Computed values

## Pr2Fe12P7 (P3)
r²SCAN results
states at the Fermi level per eV per atom of its element (Pr 5d): 0.44
states at the Fermi level per eV per atom of its element (Fe 3d): 0.90
states at the Fermi level per eV per atom of its element (P 3p): 0.15